First-principles data

Within r²SCAN + T-matrix and Boltzmann transport, a H-on-O substitution in indium gallium zinc oxide (R3m) (ordered model, (1 Ga + 3 Zn)-coordinated O site, charge +1, no free-carrier scattering, 1e20 defects/cm³) (remark: this method missed its lab check on dopants that give free carriers; the defect's scattering is probably a little low; the real, disordered material conducts heat much less well) is found to have a mean phonon-defect scattering rate from the force-constant change alone (0.5 THz) of 0.0074 ns⁻¹ and a mean phonon-defect scattering rate from the force-constant change alone (1 THz) of 0.17 ns⁻¹.
The etch step (*C)2(*CH)CH + HF(g) + HF(g) → (*C)2(*CH)CF + HF(g) + H2(g) (HF replacing H, with a second HF as the proton's relay) on mono-H-terminated diamond(100)-(2×1) with one H per dimer atom (1.01 nm² cell) was studied in HSE06-D3(BJ)//r²SCAN+rVV10 with a CCSD(T) cluster correction (remark: not checked against measurements), where its co-adsorption energy of both molecules before reaction (negative if bound) equals -0.42 eV, its reaction energy (from the separated reactants to the separated products) equals 0.82 eV, its reaction energy (from the separated reactants to the adsorbed products, before desorption) equals 0.45 eV and its desorption energy of both gaseous products equals 0.37 eV.
Within RPBE//r²SCAN+rVV10, the reaction CCTBA → CO* + C11H10Co2O5* (dissociative adsorption) on bare Pt(111) (1.07 nm² cell) (remark: not checked against measurements; its electronic state is in doubt) is found to have an adsorption energy before reaction (negative if bound) of 0.15 eV, a reaction energy (from the separated reactants to the product) of -0.08 eV and a reaction energy (from the separated reactants to the product, at the best site found) of -1.39 eV.
Within r2SCAN, the F-O pair (F_i–O_i) in germanium (at the measured lattice, charge +1, Cs symmetry, local vibrational mode: the 3rd highest of 4, mainly a stretch of Ge-F) is found to have a share of the mode's kinetic energy (on the defect's F) of 0.81, a share of the mode's kinetic energy (on a Ge 1.76 Å from the defect's O) of 0.10, a share of the mode's kinetic energy (on the defect's O) of 0.06, a share of the mode's kinetic energy (on a Ge 1.82 Å from the defect's O) of 0.02 and an angle of the motion from a ⟨110⟩ direction (for the defect's F) of 14 degrees.
the elementary step Ta(CH3)3Cl2* → Ta(CH2)(CH3)2Cl2* + H* on Al3Ta(110) (Al termination) with CH3CH(CH2)CH3 pre-adsorbed at 3.6 per nm² (1.4 nm² cell) was studied in harmonic transition-state theory on r²SCAN+rVV10//rev-vdW-DF2 (remark: the same calculation in rev-vdW-DF2 missed its lab check on clean surfaces' barriers; the layer rearranges into a higher form than its reference, and a lower one may exist; may be too fast, as any rise to the separated fragments isn't counted), where its log10 of the forward rate constant in s⁻¹ (200 °C) equals -3.7, its log10 of the forward rate constant in s⁻¹ (300 °C) equals -1.1, its log10 of the forward rate constant in s⁻¹ (400 °C) equals 0.7 and its log10 of the reaction probability per collision from the gas (300 °C, if the layer doesn't block it) equals -14.6.
wz-AlN alloyed with P at an anion fraction of 4.17% (stress-free, Al48P2N46 cell, uniform polarization reversal through the layered hexagonal structure) was studied in r²SCAN+rVV10 (remark: not checked against measurements), where its switching barrier equals 291.7 meV per formula unit, its energy of the reversed state relative to the start, with the dopants left in place equals 0.0 meV per formula unit and its spontaneous polarization (half the charge switched along c) equals 130.7 μC/cm².
Within RPBE//rev-vdW-DF2, Al(C2H5)3* → Al(C2H5)2* + C2H5* over IrAl(110) terminated by Al and Ir, F precoverage 9.8 nm⁻² (1.02 nm² cell) (remark: the layer has a lower arrangement that the search missed; the saddle has no imaginary mode on a rigid slab; the surface itself rearranges; the search may have missed a lower arrangement of the layer; may include a further rebuilding of the surface; any barrier to entering the layer is left out) is found to have an energy of the transition state relative to the gas-phase reactant of -0.13 eV.
ZrO2 (polar orthorhombic Pca2₁) doped with Nd on 6.25% of the cation sublattice and charge-balanced by vacancies on 1.56% of O sites ((001) film at 0% biaxial strain, one quasi-random Zr30Nd2O63 cell, uniform polarization reversal through the tetragonal structure) was studied in HSE06 on r²SCAN+rVV10 geometries (remark: not checked against measurements), where its switching barrier equals 37.4 meV per formula unit.
An O atom (bonded to 3 In and 1 Ga; 3.35 Å from the defect) at interstitial H (charge +1; as a hydroxyl; nearest metals In at 2.5 Å, In at 2.6 Å, In at 2.8 Å, Ga at 2.8 Å and In at 3.1 Å) in amorphous In-Ga oxide (In:Ga = 2:1) was studied in r2SCAN (remark: not checked against measurements; a learned potential made the glass; without the cell's charged background, about 0.2 eV higher per unit of positive charge; with the core hole its sign may differ), where its initial-state O 1s binding-energy shift (relative to its element's mean in the defect-free film) equals 0.13 eV and its initial-state O 1s binding-energy shift (relative to the same atom without the defect) equals 0.09 eV.
Random substitution of ruthenium by argon in ruthenium (P63/mmc) (6.2 per 100 lattice sites, atoms at rest, averaged over directions) was studied in LDA + Kubo-Greenwood on PBEsol geometries, where its residual resistivity equals 54.9 μΩ cm and its residual resistivity per defect concentration equals 8.8 μΩ cm per % of sites.
Within PBEsol ΔSCF on r²SCAN+rVV10 geometries, a surface Mo atom (bonded to 10 Mo, and to 2 C of the adsorbate; 0.2 Å above the adsorbate-free surface's top heavy atom) beside intact adsorbed HfCp(NMe2)3 on clean (110) surface of molybdenum (coverage 0.89 per nm²) (remark: its lab check passed, but had no case like this; partly dissociated, with a bond stretched by over 18%) is found to have a core-level Mo 3d5/2 binding energy (from the Fermi level, calibrated to one measured line) of 227.95 eV and a core-level Mo 3d5/2 binding-energy shift (relative to the substrate's own line) of 0.06 eV.
An O atom (bonded to 3 In and 1 Zn; 3.00 Å from the defect) at an O vacancy (charge +2; the missing O was bonded to 1 In, 1 Ga and 2 Zn; nearest metals Ga at 2.1 Å, Zn at 2.4 Å, In at 2.6 Å, Zn at 2.8 Å and In at 3.1 Å) in a-InGaZnO (In:Ga:Zn = 2:1:2) was studied in r2SCAN (remark: not checked against measurements; a learned potential made the glass; includes a lasting rearrangement of the glass; without the cell's charged background, about 0.2 eV higher per unit of positive charge; with the core hole its sign may differ), where its initial-state O 1s binding-energy shift (relative to its element's mean in the defect-free film) equals -0.04 eV and its initial-state O 1s binding-energy shift (relative to the same atom without the defect) equals 0.22 eV.
O interstitial near the Si(110) interface with SiO2 (5.7 Å into the amorphous SiO2 from interface 2, bonded to 1 H + 1 O at charge 0, bonded to 1 H + 1 Si at charge -2, Fermi level at the VBM of Si, against O2 molecules) was studied in r2SCAN (remark: one site in one model; the defect moves or rebonds away from this site; not checked against measurements), where its formation energy (charge 0) equals 1.24 eV and its formation energy (charge -1) equals 1.89 eV.
An O atom (bonded to 2 Ga and 1 Zn; 3.35 Å from the defect) at an O vacancy (charge +2; the missing O was bonded to 2 Ga and 1 Zn; nearest metals Zn at 2.2 Å, Ga at 2.4 Å, Ga at 2.9 Å, Zn at 3.3 Å and Ga at 3.3 Å) in amorphous Ga-Zn oxide (Ga:Zn = 5:1) was studied in r2SCAN (remark: such values missed their lab check; a learned potential made the glass; includes a lasting rearrangement of the glass), where its quadrupole coupling C_Q of ¹⁷O equals 5.50 MHz and its field-gradient asymmetry η equals 0.27.
A neutral As atom on Si's site in clean Si(001)-2×1, strained by −1.5% in its plane (2.29 nm² cell) was studied in HSE06-D3(BJ)//r²SCAN+rVV10 (remark: a carrier lies partly on the slab's underside; its electronic state is in doubt; its k-points omit Γ, so the gap may be too wide), where its computed gap of the thin slab with its surface states (with As in the fourth atomic layer (between the dimer rows)) equals 0.18 eV, its highest occupied level of the slab (with As in the fourth atomic layer (between the dimer rows), relative to vacuum) equals -4.69 eV, its lowest unoccupied level of the slab (with As in the fourth atomic layer (between the dimer rows), relative to vacuum) equals -4.51 eV, its computed gap of the thin slab with its surface states (with As in the fourth atomic layer (under a dimer row)) equals 0.27 eV, its highest occupied level of the slab (with As in the fourth atomic layer (under a dimer row), relative to vacuum) equals -4.75 eV and its lowest unoccupied level of the slab (with As in the fourth atomic layer (under a dimer row), relative to vacuum) equals -4.48 eV.
Within HSE06 on r²SCAN geometries, a Ga atom (with a share of the trapped electrons; neighbours O at 1.83 and 1.95 Å; H at 2.14 Å; nearest metal In at 2.68 Å; 2.06 Å from the defect) at an O vacancy holding one H (charge -1; as H on metal; the missing O was bonded to 3 Ga; nearest metals Ga at 1.5 Å, Ga at 2.1 Å, Ga at 2.4 Å, Ga at 3.7 Å and Ga at 3.8 Å) in amorphous In-Ga-Zn oxide (In:Ga:Zn = 1:4:1) (remark: such values missed their lab check; a learned potential made the glass; metals trap two of the electrons, and in HSE06 such forms are almost never as stable as charge +1; the sign means little, as η is near 1) is found to have a quadrupole coupling C_Q of ⁷¹Ga of -44.8 MHz and a field-gradient asymmetry η of 0.91.
Within PBE0-D3(BJ)/SMD//B3LYP-D4, the aqueous cleavage of the Si-O bond of Si(OSiH3)2F-OSiH3 (a cluster model of SiO2) by HO2⁻ (keeping its O-O bond) (3 further explicit waters, etchant at 1 mol/L, associative path) (remark: this method missed its lab check; another of the molecules may react from a side branch more easily) is found to have a Gibbs energy barrier at 25 °C (largest rise from the reactants or any minimum reached first) of 58.6 kJ/mol and a log10 of the Eyring rate per bond in s⁻¹ (25 °C, 1 mol/L of etchant) of 2.5.
Within PBEsol ΔSCF on r²SCAN+rVV10 geometries, a C atom (in C6H17HfN3; bonded to 2 H, N and Hf) of the adsorbed product of the step O-Hf(NMe2)3* + O → O-Hf(NMe2)2(NMeCH2)* + OH (earlier: Hf(NMe2)4 binds at O-H and loses NMe2 as HNMe2) on hydroxylated m-HfO2(-111) with terminal and bridging OH coverages of 2.3 and 2.3 nm⁻² (coverage 0.76 per nm²) (remark: its lab check passed, but had no case like this; the product may have lower forms; less sure, as electrons probably drifted into a level that the hole pulls down; about the mean of a spin-split line) is found to have a core-level C 1s binding energy (from the vacuum level of the adsorbate-free surface, calibrated to one measured line) of 289.56 eV.
Within r2SCAN, a Zn atom (bonded to 5 O; 2.47 Å from the defect) at interstitial H (charge +1; as a hydroxyl; nearest metals Zn at 2.4 Å, Zn at 2.4 Å, Zn at 2.5 Å, Zn at 2.6 Å and In at 2.8 Å) in amorphous In-Zn oxide (In:Zn = 1:2) (remark: not checked against measurements; a learned potential made the glass; without the cell's charged background, about 0.2 eV higher per unit of positive charge; with the core hole its sign may differ) is found to have an initial-state Zn 1s binding-energy shift (relative to its element's mean in the defect-free film) of -0.03 eV and an initial-state Zn 1s binding-energy shift (relative to the same atom without the defect) of 0.23 eV.
Within HSE06, Al on Ga's site next to Be on Ga's site in β-Ga2O3 (C2/m) (charge +1, spin 1, on the Ga site with 4 O at a mean 1.84 Å and the Ga site with 6 O at a mean 2.00 Å, about C1 symmetry, nucleus: Al with 6 O at 1.89 to 2.00 Å, part of the defect, 4.58 Å from the atom with the most spin) (remark: the isotropic part lacks core polarization) is found to have an isotropic ²⁷Al hyperfine coupling a of -0.17 MHz and an axial ²⁷Al hyperfine coupling b (A∥ = a + 2b) of 0.18 MHz.
Pd at an interstitial site in tetragonal germanium dioxide was studied in DD-RSH-CAM (remark: a lower state may be missing; this method missed its lab check on levels), where its zero phonon line (electron capture at charge +3) equals 2.66 eV, its relaxation energy (electron capture at charge +3) equals 1.24 eV, its mean phonon energy (electron capture at charge +3) equals 77 meV, its lower bound on the Huang Rhys factor (electron capture at charge +3) equals 16.2, its classical barrier to nonradiative capture (electron capture at charge +3) equals 0.40 eV and its emission peak if radiative (electron capture at charge +3) equals 1.42 eV.
Within ωB97M-V/SMD//B3LYP-D4, In–P bond scission in In(OH)2(H2O)-PH2, a molecular model of InP, via acidic hydrolysis with H3O⁺ in water (no further explicit waters, etchant at 1 mol/L, hydrolysis) (remark: this method missed its lab check; includes the metal's uptake of water; the metal may hold too few waters; with so few waters the separated reactants lie too high, so the etchant seems too reactive) is found to have an electronic energy of the reactant complex relative to the separated reactants of -133.0 kJ/mol, an electronic energy of the first transition state relative to the separated reactants (2 H transfers) of -10.6 kJ/mol, an electronic energy of the intermediate relative to the separated reactants (with the bond whole and no new group other than water on the metal) of -85.9 kJ/mol, an electronic energy of the second transition state relative to the separated reactants (In-P breaks) of -51.9 kJ/mol and an electronic energy of the product complex relative to the separated reactants of -54.6 kJ/mol.
An O atom (neighbours Zn at 1.89 Å (which has 4 O), Zn at 1.92 Å (4 O), Zn at 2.00 Å (4 O), Zn at 2.13 Å (3 O); 3.31 Å from the defect) at an O vacancy (charge 0; the missing O was bonded to 1 Ga and 2 Zn; nearest metals Zn at 1.6 Å, Zn at 1.6 Å, Ga at 1.6 Å, Zn at 3.3 Å and Zn at 3.4 Å) in amorphous gallium-zinc oxide (1:2 Ga:Zn) was studied in LAK with a full core hole on r²SCAN geometries (remark: such values missed their lab check; a learned potential made the glass), where its shift of the onset of the O K-edge absorption (relative to the same atom without the defect) equals 0.32 eV and its shift of the centroid of the O K-edge absorption (relative to the same atom without the defect) equals 0.11 eV.
Within r2SCAN, anatase TiO2:Zr (I41/amd) with Zr_Ti on 6.25% of Ti sites, 1.8×10²¹ cm⁻³ (periodic array of neutral dopants, at the undoped r2SCAN lattice, no spin-orbit coupling) (remark: not checked against measurements) is found to have a dopant scattering potential for electrons (rms matrix element times cell volume, between states 0.66 Å⁻¹ apart and 0.12 eV from the band edge) of 36 eV Å³.